DFT results

- TlCl in Cmcm, #63: r²SCAN+rVV10 and r²SCAN frequency of the strongest IR mode 79 cm-1, intensity of the strongest IR band 145 km/mol, infrared intensity sum 377 km/mol, highest longitudinal-optic (LO) polar mode frequency 179 cm-1; vs experiment: TlCl (Pm-3m): zone-centre LO phonon = 158 cm⁻¹ (infrared reflectivity oscillator fit)
- wolframite-type WNiO₄: PBEsol+U frequency of the strongest IR mode 730 cm-1, intensity of the strongest IR band 1376 km/mol, infrared intensity sum 6176 km/mol, highest longitudinal-optic (LO) polar mode frequency 885 cm-1
- BeMgTe₂ in I4̄2d, #122: r²SCAN+rVV10 and r²SCAN frequency of the strongest IR mode 430 cm-1, intensity of the strongest IR band 414 km/mol, infrared intensity sum 1451 km/mol, highest longitudinal-optic (LO) polar mode frequency 453 cm-1
- NaPO3NH3 in P63: r²SCAN frequency of the strongest IR mode 3049 cm-1, intensity of the strongest IR band 3851 km/mol, infrared intensity sum 7731 km/mol, highest longitudinal-optic (LO) polar mode frequency 3127 cm-1
- MgHgS2 in Cm: r²SCAN frequency of the strongest IR mode 322 cm-1, intensity of the strongest IR band 258 km/mol, infrared intensity sum 1488 km/mol, highest longitudinal-optic (LO) polar mode frequency 388 cm-1
- VAuS₂ in P6₃/mmc, #194: r²SCAN+U and HSE06 frequency of the strongest IR mode 347 cm-1, intensity of the strongest IR band 154 km/mol, infrared intensity sum 342 km/mol, highest longitudinal-optic (LO) polar mode frequency 457 cm-1
- ZnMg₃O₄ in Pmmm, #47: r²SCAN frequency of the strongest IR mode 382 cm-1, intensity of the strongest IR band 1276 km/mol, infrared intensity sum 4885 km/mol, highest longitudinal-optic (LO) polar mode frequency 687 cm-1
- zircon VGdO₄: PBEsol+U frequency of the strongest IR mode 776 cm-1, intensity of the strongest IR band 2970 km/mol, infrared intensity sum 6001 km/mol, highest longitudinal-optic (LO) polar mode frequency 942 cm-1